First-principles data

monoclinic HfO2 in P21/c, Sr on Hf's site next to Ti on Hf's site, charge -1, spin 1/2, about C1 symmetry, nucleus: Sr with 7 O at 2.27 to 2.55 Å, part of the defect, 4.45 Å from the atom with the most spin by DD-PBE0 on HSE06 geometries (remark: this charge is never the stable one) => N↑ − N↓ in the atom's Voronoi cell 0.008 electrons
4H-silicon carbide, complex formed by scandium on the silicon site and the oxygen interstitial, 4H polytype, charge +1, spin 1, on the quasi-cubic site of Si, about C1 symmetry, nucleus: Si with 1 O at 1.68 Å and 3 C at 1.84 to 1.86 Å, 2.63 Å from the atom with the most spin by r2SCAN on HSE06 geometries (remark: the ground state is unsure) => N↑ − N↓ in the atom's Voronoi cell 0.013 electrons